Calculated properties

Q: What does LDA give for TiPd4 (I4/m, no. 87)?
A: The computed VBM–CBM gap is 0.00 eV.

Task: estimate the HSE result for V_Zr[0] in Al4Hf2ZrC6 (R-3m, no. 166) (52-atom supercell, referenced to the pure elements) (remark: doubtful: it includes the strain energy of another functional's geometry).
Answer: formation enthalpy 10.94 eV

Q: What does optB88-vdW give for the (001) facet of SrHN (Cmcm, no. 63) (t_film = 8.1 Å) (remark: doubtful: it includes the strain energy of another functional's geometry)?
A: The surface energy σ is 0.48 J m-2.

Q: What does r²SCAN give for BaMnP2Se8 (P-3)?
A: The average volume per atom is 25.3 Å³/atom.

Q: What does HSE give for the (110) facet of Ta3TiVC5 (I4mm, no. 107) (t_film = 6.6 Å) (remark: doubtful: it includes the strain energy of another functional's geometry)?
A: The surface energy σ is 1.57 J m-2.

Task: estimate the HISS result for Sc4CuTe (P2_1/m, no. 11).
Answer: DOS within ~0.4 eV of EF 0.596 states/eV per atom

Task: estimate the LDA result for Hg5S2Te3 (I-4m2, no. 119).
Answer: E_form -0.17 eV/atom

Q: What does HSE give for Si_As in Sc4AsSe3 (I4/mmm, no. 139) (on 1 of 4 sublattice sites)?
A: The DOS within ~0.4 eV of EF is 0.351 states/eV per atom.

Task: estimate the GGA-PBEsol result for Ti6V6MnCu2 (Fmmm, no. 69).
Answer: E_form -0.07 eV/atom

Task: estimate the r²SCAN+SOC result for V_Ca[0] in SrCa2Au (P4/mmm, no. 123) (cell size N_atoms = 32).
Answer: DOS within ~0.4 eV of EF 0.836 states/eV per atom

Task: estimate the GGA-PBEsol result for the (10-10) facet of CoCuSn2 (P-3m1, no. 164) (t_film = 10.3 Å).
Answer: E_vac − EF 4.31 eV

Task: estimate the GGA-PBEsol result for KIBr (C2/m, no. 12).
Answer: electron effective mass m* 0.70 mₑ

Task: estimate the optB86b-vdW result for V_Ga[0] (next to 2 Fe and 9 Ga) in MnFeGa12 (Amm2, no. 38) (28-atom supercell, referenced to the pure elements) (remark: doubtful: it includes the strain energy of another functional's geometry).
Answer: formation enthalpy 0.41 eV

Q: What does GGA-PBEsol give for Hf_Mo (next to 4 Mo and 12 Ru) in Ti3Mo3Ru7 (R3m, no. 160) (on 1 of 12 sublattice sites)?
A: The DOS within ~0.4 eV of EF is 1.177 states/eV per atom.

Q: What does MACE-MPA-0 (machine-learned potential) give for Zr4Cu4AlGa3 (P-43m, no. 215)?
A: The Poisson's ratio from the Hill-averaged bulk and shear moduli is 0.291, the speed of sound (longitudinal, polycrystalline) is 4.915 km/s, the polycrystalline shear wave velocity is 2.670 km/s and the θD from elastic constants is 337.2 K.

Q: What does r²SCAN give for HfTi3Cr2Ir2 (I4mm, no. 107)?
A: The bulk modulus B0 is 205 GPa.

Q: What does LDA give for Zr3Ta4C7 (Cm, no. 8)?
A: The DOS within ~0.4 eV of EF is 0.279 states/eV per atom.

Q: What does GGA-PBEsol give for Cu_Si in Ir2Si (Pnma, no. 62) (on 1 of 8 sublattice sites)?
A: The DOS within ~0.4 eV of EF is 0.532 states/eV per atom.

Task: estimate the r²SCAN+SOC result for the (110) facet of ZrCu2Ga (Fm-3m, no. 225) (t_film = 4.3 Å).
Answer: surface energy σ 1.65 J m-2

Q: What does GGA-PBEsol give for MgSc2Au4In (R-3m, no. 166)?
A: The DOS within ~0.4 eV of EF is 0.466 states/eV per atom.

Q: What does r²SCAN give for CaIrO3 (Cmcm, no. 63)?
A: The DOS within ~0.4 eV of EF is 0.307 states/eV per atom, the spin polarization near the Fermi level is -46.40 % and the maximum site-projected spin moment is 0.616 Bohr magnetons.

Q: What does r²SCAN give for the (010) facet of ZrTaC2 (C2/m, no. 12) (t_film = 6.4 Å)?
A: The computed VBM–CBM gap is 0.00 eV.

Q: What does GGA-PBEsol give for FeRhPd (P4/nmm, no. 129)?
A: The unit-cell edge length a is 2.685 angstrom, the lattice parameter c is 11.02 angstrom, the theoretical density is 11.09 g/cm^3, the average distance from each atom to its closest neighbor is 2.586 angstrom and the shortest interatomic distance is 2.575 angstrom.

Q: What does GGA-PBEsol give for a (010) thin film of LaYIrGa (slab thickness of about 10 Å, indexed in the ordered cell, Ga atoms nearest the surface replaced with In)?
A: The E_vac − EF is 3.04 eV.